Computed values

1. GaN(0001) surface with spectator H adatoms away from the reaction site, reaction CH3* + H* → CH4(g) (recombinative desorption) at two neighbouring top atoms (Ga-CH3 and Ga-H), H on three top atoms in four, 1.05 nm² cell: rev-vdW-DF2//r²SCAN+rVV10 (remark: r2SCAN+rVV10 missed its lab check on barriers) activation energy barrier (E_a) 2.33 eV, barrier for the back reaction of the adsorbed products 0.60 eV
2. amorphous SiO2 with 4.1 OH per nm², reaction O-H* + Si(OH)(OtBu)3 → O-Si(OH)(OtBu)2* + tBuOH (Si(OH)(OtBu)3 = tris(tert-butoxy)(hydroxy)silane), 1.45 nm² cell: r²SCAN+rVV10 (remark: this method missed its lab check on barriers; one patch of a glass that a learned potential made; the slab has a lower form) activation barrier from the adsorbed state 1.35 eV, E_TS relative to the separated reactants -0.19 eV
3. amorphous Si3N4 with surface densities of 4.3 NH2 and 4.3 NH per nm², reaction N-H* + Mo(C6H6)2 → N-Mo(C6H6)(C6H6·H)*, 1.16 nm² cell: ωB97M-V//r²SCAN+rVV10 (remark: r2SCAN+rVV10 missed its lab check on barriers; a lower path may exist; an approximate top, which may be no true saddle; its edge-sharing tetrahedra may be unusually reactive; one patch of a glass that a learned potential made; the slab has a lower form) activation barrier from the adsorbed state 2.25 eV
4. H-covered Si(001)-2×1 with unrebonded SB steps, reaction SiHCl(g) + H* → SiH2Cl* (insertion in a surface bond) at a surface Si atom at a step's edge, 4.73 nm² cell: RPBE//r²SCAN+rVV10 (remark: not checked against measurements) activation energy from the adsorbed state 0.24 eV, E_TS relative to separated reactants 0.11 eV, energy barrier of the reverse step 1.64 eV
5. bare Ge(100)-p(2×2) buckled-dimer surface, etch step (*Ge)2(*GeF)GeF → the surface without it + GeF2(g) (GeF2 leaving, with its neighbour's F; once the site has reacted with 1 F2), 1.28 nm² cell: HSE06-D3(BJ)//r²SCAN+rVV10 (remark: r2SCAN+rVV10 missed its lab check on barriers; a lower path may exist; a structure isn't fully relaxed; for the first to leave a perfect terrace; it's only for a move to another site; its electronic state is in doubt; the saddle may be that of another motion) forward activation energy 2.36 eV, E_a,rev (from an intermediate) 0.38 eV
6. bare rutile TiO2(110), reaction SiMe3(NMe2) → SiMe3* + NMe2* (dissociative adsorption), 1.15 nm² cell: HSE06-D3(BJ)//r²SCAN+rVV10 (remark: r2SCAN+rVV10 missed its lab check on barriers; sensitive to the slab's thickness) activation energy from the adsorbed state 1.05 eV, E_TS relative to separated reactants -0.27 eV, energy barrier of the reverse step 1.99 eV, max(E_j − E_i) over all states i and later states j of the reaction path 1.05 eV
7. bare (111) face of copper, reaction RuO4 → RuO4* (between the inhibitors) at a full inhibitor layer of butanoic acid (bound by nPrCOOH → C4H7O2* + ½ H2; 6.1 per nm²), less one molecule per cell,, 1.48 nm² cell: optB88-vdW//r²SCAN+rVV10 (remark: not checked against measurements; the adsorbed precursor is ionized, so this holds only at about one per cell; the inhibitors move aside, over an unknown barrier; the top may be a constrained point on the way into the layer) activation barrier from the adsorbed state 0.25 eV
8. amorphous HfO2 with 6.7 OH per nm², reaction [C5H7O2]* + Ru(EtCp)2 → EtCp* + [C5H7O2]Ru(EtCp)* (Ru(EtCp)2 = bis(ethylcyclopentadienyl)ruthenium) at a full inhibitor layer of acetylacetone (enol) (bound by Hacac + OH* → C5H7O2* + H2O; 3.3 per nm²), less one molecule per cell,, 1.19 nm² cell: optB88-vdW//r²SCAN+rVV10 (remark: not checked against measurements; crowded by its periodic images; from a constrained structure, not a true saddle; one patch of a glass that a learned potential made) activation barrier from the adsorbed state 4.96 eV